DFT results

HSE06@PBE gives the (110) surface of zinc-blende GaP in F-43m (9.7 Å film) a VBM depth below vacuum of 5.77 eV. In the lab, the (110) surface of GaP (F-43m) shows an ionisation energy of 5.98 eV (single crystal, (110) face, 1x1 surface).
r2SCAN meta-GGA gives the (110) surface of zinc-blende GaAs in F-43m (12.2 Å film) a VBM depth below vacuum of 5.20 eV. In experiments on the (110) surface of GaAs (F-43m), the ionisation energy is 5.5 eV (zinc blende, single crystal, (110) face, cleaved in UHV).
DFT-LDA predicts that a R8 germanium(11-20) slab (12.5 Å film, hydrogen-capped) has a VBM depth below vacuum of 4.50 eV.
r2SCAN meta-GGA gives the (11-20) surface of α-Mg3Bi2 in P-3m1 (4.7 Å film) a VBM depth below vacuum of 4.70 eV.
DFT (PBEsol) gives the (11-20) surface of Al2GaNP2 in P3m1 (3.6 Å film) a VBM depth below vacuum of 5.67 eV.
DFT (PBEsol) predicts that a GeSi3(100) slab in Fmm2, orthorhombic (5.8 Å film, hydrogen-capped) has a VBM depth below vacuum of 5.07 eV.
vdW-DF-cx predicts that a GaInSb2(11-20) slab in P3m1, trigonal (6.8 Å film) has a VBM depth below vacuum of 4.83 eV.
DFT (PBE) predicts that an AlN3Sc2(001) slab in Immm, orthorhombic (9.2 Å film) has a VBM depth below vacuum of 3.33 eV.
DFT-LDA predicts that a (0001) surface slab of magnesium metatitanate (about 9 Å thick, with Sn for the outermost Mg) has a VBM depth below vacuum of 6.06 eV.
DFT (PBE) predicts that a Ge3SiSn2(010) slab in Cm, monoclinic (6.4 Å film, hydrogen-capped) has a VBM depth below vacuum of 4.74 eV.
DFT (PBEsol) gives the (101) surface of rutile GeO2 in P42/mnm (12.1 Å film) a VBM depth below vacuum of 7.31 eV.
HSE06@PBE predicts that a beta-silicon nitride(0001) slab (7.3 Å film) has a VBM depth below vacuum of 6.70 eV.
DFT (PBEsol) predicts that a Mg3SSeTe(100) slab in Imm2, orthorhombic (8.5 Å film) has a VBM depth below vacuum of 5.59 eV.
revPBE gives a SSe2Zn3(100) slab in Cmc2_1, orthorhombic (5.9 Å film) a VBM depth below vacuum of 5.93 eV.
DFT-LDA gives a cadmium(II) oxide(110) slab in F-43m, cubic (9.0 Å film) a VBM depth below vacuum of 6.11 eV.
DFT (PBE) predicts that a Br2Cl3Li5(11-20) slab in R-3m, rhombohedral (3.6 Å film) has a VBM depth below vacuum of 6.82 eV.